According to SevenNet-0 (machine-learned potential), triclinic AsBiPbS5 (P-1) has a bulk elastic modulus of 13 GPa.
At the r²SCAN+rVV10 level, C16H12N2O8PtS4 (P-1) (at 6 GPa) (remark: doubtful) shows a m_h* (harmonic average over directions) of 6.674 m_e.
According to r²SCAN+D3(BJ), cubic Xe (Fm-3m) has a V/N of 61 Å3/atom.
According to MACE-MPA-0 (machine-learned potential), Nb3TaTi4 (P4/mmm) (remark: doubtful: it relaxed to a cell whose proportions differ from the given one's by over 8%) has an elastic constant C44 of 17.24 GPa and a Voigt-Reuss-Hill Poisson ratio ν_VRH of 0.428.
At the DFT (PBEsol) level, trigonal CGd2N2O2 (P-3m1) shows a V/N of 14 Å3/atom.
According to BLYP, hexagonal CTi (P6_3/mmc) (under an applied pressure of 6 GPa) has a density of states within about 0.2 eV of the Fermi energy of 0.262 states/eV per atom and a Fermi-surface average of v_F of 4.045 10⁵ m/s.
At the PET-OMat-S (machine-learned potential) level, trigonal Se2Te (P-3m1) (remark: doubtful: it includes the strain energy of another functional's geometry) shows a formation energy from the elements of 0.0 eV/atom.
At the DFT-LDA level, rhombohedral AsCuK2PRb3 (R-3m) (100% unlike-species pairs, R-3m ordering) (remark: doubtful) shows a m_h* (harmonic average over directions) of 1.264 m_e.